First-principles data

crystal	symmetry	case	expt.	method	remark	result
tetragonal InSe (indium selenide)	I4/mmm	-	-	PET-OMat-S (machine-learned potential)	-	mean atomic volume 26 Å^3/atom
SrGa2	P6/mmm	-	-	DFT (r2SCAN)	-	lowest Γ-point phonon frequency excluding acoustic modes (imaginary reported as negative) 72.07 1/cm
orthorhombic W-Ru-Co-Cu compound W4Ru2CoCu	Amm2	+2% [001] uniaxial strain	-	MACE-MPA-0 (machine-learned potential)	-	strain energy per atom 4.382 meV/atom; uniaxial stress (tension positive) 4.867 GPa
HfPt3	Pm-3m	on the lattice of CrPt3	-	DFT (r2SCAN)	-	bulk elastic modulus 372 GPa
cubic AlP (aluminum phosphide)	F-43m	constrained to the AlAs lattice	unstrained AlP (zincblende, F-43m): band gap = 2.45 eV (298 K, indirect)	GW (G0W0@PBE)	-	calculated energy gap 2.4 eV
Ni3CoInBi	P-6m2	-	-	OFR2	doubtful: it includes the strain energy of another functional's geometry	heat of formation 0.2 eV atom⁻¹
orthorhombic SiS2	C2221	-	-	AM05	doubtful	mh* (harmonic average over directions) 1.358 m_e
tetragonal Cs2GeI4	I4/mmm	-	-	evGW0@r2SCAN	-	calculated energy gap 1.7 eV
trigonal ZnCoSr2O2S2	P3m1	-	-	BEEF-vdW	-	magnetic moment per atom 0.4 μB per atom
tetragonal Al4GaN5 (aluminum gallium nitride)	I-4	-	-	DFT (r2SCAN)	-	mh* (harmonic average over directions) 0.645 m_e; modulus of rigidity (Hill average) 128.0 GPa; Young's modulus (Voigt–Reuss–Hill average) 318.9 GPa; single-crystal elastic constant C11 346.7 GPa; single-crystal elastic constant C12 118.3 GPa
cubic Ti-Sn compound Ti3Sn	Pm-3m	-2.4% isotropic strain within the (110) plane	-	rev-vdW-DF2	-	DOS near EF (about ±0.2 eV) 1.486 states/eV per atom; strain energy per atom 15.99 meV/atom; mean biaxial stress (tension positive) -5.817 GPa
hexagonal Ba-Au compound BaAu2	P6/mmm	-	-	HSE12s	-	DOS near EF (about ±0.2 eV) 0.275 states/eV per atom; mean Fermi speed 7.937 10⁵ m/s
Ni2AgAl5	P2	-	-	DFT (r2SCAN)	-	DOS near EF (about ±0.2 eV) 0.301 states/eV per atom
rhombohedral La2PbI2 (lanthanum lead iodide)	R-3m	+0.5% isotropic strain within the (001) plane	-	GW (G0W0@r2SCAN)	-	calculated lowest direct band-gap energy E_dir 0.949 eV; median optical transition energy 2.553 eV
orthorhombic LaBr3 (lanthanum bromide)	Cmcm	-	LaBr3 (P63/m): band gap = 5.3 eV	HSE06+D3(BJ)	-	calculated energy gap 3.8 eV
trigonal HgZn5Se3Te3	P3m1	shear strain of +2.25% between the [11-20] and [1-100] directions	-	DFT (r2SCAN)	-	calculated energy gap 0.7 eV